DFT-r2SCAN predicts that NiP2 (nickel diphosphide) (Pnma) has a net magnetic moment μ of 0.00 μB/atom. r2SCAN+rVV10 predicts that Mg2Sr6As2Te5 (R-3m) has a mass per unit volume of 4.60 g/cm³, an energy above the convex hull of competing phases of 18 meV per atom and a cohesive energy of the solid of 3.99 eV/atom. DFT-r2SCAN gives Hf3Ca2Ge4 (Pnma) an average energy of a set of vacancies of 1.80 eV. DFT-r2SCAN predicts that the neutral point defect V_N in Zr3ON (R-3) (N-rich chemical potentials) has a ΔE_f of 3.66 eV.